DFT results

Crystal & Space group & System & Theory & Remark & Result \\
\hline
ThSc3As4 & Pm-3m, No. 221 & neutral vacant As site (next to 4 Sc and 2 Th), supercell of 32 atoms & PBEsol & - & average DOS within approximately ±0.4 eV of the Fermi level 0.379 states/eV per atom \\
Cs2GeCS & P-6m2, No. 187 & - & PBEsol & - & average DOS within approximately ±0.4 eV of the Fermi level 0.502 states/eV per atom \\
arsenolamprite (arsenic) & - & - & PBE+D3(BJ) & - & average DOS within approximately ±0.4 eV of the Fermi level 0.121 states/eV per atom \\
Co3NiSi8 & Pm-3m, No. 221 & neutral vacant Si site, supercell of 24 atoms & LDA & - & average DOS within approximately ±0.4 eV of the Fermi level 0.365 states/eV per atom \\
Si2CGe & R3m & Sb substituting for Si (3-fold site), 7.14% Sb & TPSS & - & average DOS within approximately ±0.4 eV of the Fermi level 0.148 states/eV per atom \\
fcc lanthanum & - & Y substitutional, substitution level 1/27 & r2SCAN & doubtful: the cells may differ in a second way, such as a distortion that only some of them made, so their differences needn't come from the stated change & average DOS within approximately ±0.4 eV of the Fermi level 1.537 states/eV per atom \\
β-diniobium nitride & - & neutral vacant N site (site 2 of 2), supercell of 27 atoms & PBEsol & - & average DOS within approximately ±0.4 eV of the Fermi level 0.510 states/eV per atom \\
HfTaC2 & P4/mmm, No. 123 & neutral antisite Hf on the Ta sublattice, supercell of 32 atoms & AM05 & - & average DOS within approximately ±0.4 eV of the Fermi level 0.229 states/eV per atom \\
ordered Ge0.875Si0.125 & R3, No. 146 & substitutional In impurity at the Si site, substitution level 1/4 & GFN1-xTB (tight binding) & doubtful: the average over energy may be far from the value at the Fermi level itself, and can even change the other way & average DOS within approximately ±0.4 eV of the Fermi level 0.178 states/eV per atom \\
rock-salt ScP & Fm-3m & neutral Sc interstitial, 32-atom cell & PW91 & - & average DOS within approximately ±0.4 eV of the Fermi level 0.225 states/eV per atom \\
HfZrS3O & Amm2 & N substituting for O, 1 in 4 & PBE & doubtful & average DOS within approximately ±0.4 eV of the Fermi level 0.173 states/eV per atom \\
TaNb2Si9C12 & P31m, No. 157 & - & PBE & - & average DOS within approximately ±0.4 eV of the Fermi level 0.304 states/eV per atom; alloy formation enthalpy from the P3m1 parent compounds TaSi3C4 and NbSi3C4 0.283 meV atom⁻¹ \\
LiB3C3 & Amm2, No. 38 & - & PBE+D3(BJ) & - & average DOS within approximately ±0.4 eV of the Fermi level 0.327 states/eV per atom \\
Pt3Al & Pm-3m & In substituting for Al, 1 in 8 & PBE & - & average DOS within approximately ±0.4 eV of the Fermi level 0.621 states/eV per atom \\
C14 TaCo2 & - & substitutional Fe impurity at the Co site (site 2 of 2), doped with 12.5% iron & PBEsol & - & average DOS within approximately ±0.4 eV of the Fermi level 1.332 states/eV per atom; spin polarisation near the Fermi level -2.45 %; highest spin moment of any atom 1.010 μB \\
Si5CGe4 & R3m, No. 160 & substitutional Bi impurity at the Si site (site 2 of 5), substitution level 1/15 & PBE & - & average DOS within approximately ±0.4 eV of the Fermi level 0.128 states/eV per atom \\